First-principles data

Q: What does HSE03 give for KNa₂As (potassium sodium arsenide) (Pmmn)?
A: The isotropic shear modulus μ (Hill approximation) is 10.11 GPa, the VRH Young's modulus is 25.04 GPa, the highest zone-center phonon frequency of the computed cell is 217.6 cm^-1, the ν_VRH is 0.239, the polycrystalline longitudinal sound velocity is 3.652 km s⁻¹ and the transverse elastic wave velocity in the polycrystal is 2.139 km s⁻¹.

Task: estimate the r2SCAN result for FeRuSi₂ (iron ruthenium silicide) (P4/mmm).
Answer: isotropic shear modulus μ (Hill approximation) 115.2 GPa, VRH Young's modulus 302.1 GPa, highest zone-center phonon frequency of the computed cell 405.8 cm^-1, mixing energy relative to FeSi and RuSi in the Pm-3m structure 74.65 meV/atom, ν_VRH 0.311 and polycrystalline longitudinal sound velocity 7.372 km s⁻¹

Task: estimate the PET-OMat-S (machine-learned potential) result for MgBe₂Se₃ (magnesium beryllium selenide) (Cc).
Answer: isotropic shear modulus μ (Hill approximation) 32.59 GPa, VRH Young's modulus 83.05 GPa, ν_VRH 0.274, polycrystalline longitudinal sound velocity 5.233 km s⁻¹, transverse elastic wave velocity in the polycrystal 2.920 km s⁻¹ and θ_D from the mean sound velocity 355.3 K

Q: What does N12 give for K₂SiCl₆ (Fm-3m)?
A: The isotropic shear modulus μ (Hill approximation) is 6.88 GPa, the VRH Young's modulus is 17.58 GPa, the C11 is 20.02 GPa, the C12 is 9.76 GPa and the C44 is 8.38 GPa.

Task: estimate the PET-MAD-S 1.6 (machine-learned potential) result for RbLi₂InBr₄Cl₂ (P-1).
Answer: isotropic shear modulus μ (Hill approximation) 8.51 GPa, VRH Young's modulus 21.64 GPa, highest zone-center phonon frequency of the computed cell 293.0 cm^-1, mixing energy relative to RbLi₂InCl₆ and RbLi₂InBr₆ in the R-3 structure -1.463 meV/atom, ν_VRH 0.271 and polycrystalline longitudinal sound velocity 2.887 km s⁻¹

Q: What does PET-OMAD-S (machine-learned potential) give for InAlTe₃ (indium aluminum telluride) (R32)?
A: The isotropic shear modulus μ (Hill approximation) is 13.96 GPa, the VRH Young's modulus is 38.46 GPa, the C11 is 78.23 GPa, the C12 is 47.53 GPa, the C13 is 35.85 GPa and the C33 is 77.51 GPa.

Task: estimate the PET-OMat-S (machine-learned potential) result for La₂SnSe (lanthanum tin selenide) (R-3m).
Answer: isotropic shear modulus μ (Hill approximation) 21.72 GPa, VRH Young's modulus 57.23 GPa, C11 76.14 GPa, C12 35.98 GPa, C13 43.85 GPa and C33 70.08 GPa

Task: estimate the SevenNet-0 (machine-learned potential) result for KRbSe (potassium rubidium selenide) (F-43m).
Answer: isotropic shear modulus μ (Hill approximation) 5.71 GPa, VRH Young's modulus 15.25 GPa, C11 26.13 GPa, C12 10.16 GPa, C44 4.54 GPa and ν_VRH 0.336

Q: What does MACE-MPA-0 (machine-learned potential) give for Sc₄CNO₂ (I4/mmm)?
A: The isotropic shear modulus μ (Hill approximation) is 133.0 GPa, the VRH Young's modulus is 321.5 GPa, the C11 is 341.0 GPa, the C12 is 99.83 GPa, the C13 is 98.14 GPa and the C33 is 383.6 GPa.

Task: estimate the PET-MAD-S 1.6 (machine-learned potential) result for HgCd₅S₂Te₄ (P3m1).
Answer: isotropic shear modulus μ (Hill approximation) 12.39 GPa, VRH Young's modulus 33.89 GPa, C11 60.41 GPa, C12 34.79 GPa, C13 30.42 GPa and C33 73.67 GPa

Task: estimate the PET-OMat-S (machine-learned potential) result for Ge₅S₂Se₂Te (R3m).
Answer: isotropic shear modulus μ (Hill approximation) 20.22 GPa, VRH Young's modulus 50.94 GPa, C11 80.22 GPa, C12 24.77 GPa, C13 25.44 GPa and C33 34.32 GPa

Task: estimate the PBEsol result for BePbN₂ (beryllium lead nitride) (I-42d).
Answer: isotropic shear modulus μ (Hill approximation) 81.11 GPa, VRH Young's modulus 204.8 GPa, C11 216.2 GPa, C12 114.7 GPa and C13 106.3 GPa

Task: estimate the PET-OMat-S (machine-learned potential) result for intermetallic BaSrAl₄ (Imm2).
Answer: isotropic shear modulus μ (Hill approximation) 31.63 GPa, VRH Young's modulus 75.23 GPa, ν_VRH 0.189, polycrystalline longitudinal sound velocity 4.858 km s⁻¹, transverse elastic wave velocity in the polycrystal 3.007 km s⁻¹ and θ_D from the mean sound velocity 331.8 K

Q: What does SevenNet-l3i5 (machine-learned potential) give for intermetallic Al₃Sc₂Au₂Zn (P-4m2)?
A: The isotropic shear modulus μ (Hill approximation) is 19.30 GPa, the VRH Young's modulus is 54.37 GPa, the C11 is 127.6 GPa, the C12 is 88.89 GPa, the C13 is 85.09 GPa and the C33 is 120.6 GPa.

Task: estimate the PET-OMAD-S+D3(BJ) (machine-learned potential) result for CsKNa₂Te₂ (cesium potassium sodium telluride) (P-3m1).
Answer: isotropic shear modulus μ (Hill approximation) 13.49 GPa, VRH Young's modulus 32.54 GPa, C11 45.15 GPa, C12 12.55 GPa, C13 10.12 GPa and C33 21.51 GPa

Task: estimate the PET-OMat-S (machine-learned potential) result for intermetallic SrIr₃Ga₂ (P6/mmm).
Answer: isotropic shear modulus μ (Hill approximation) 68.12 GPa, VRH Young's modulus 177.4 GPa, C11 223.1 GPa, C12 99.61 GPa, C13 110.6 GPa and C33 263.4 GPa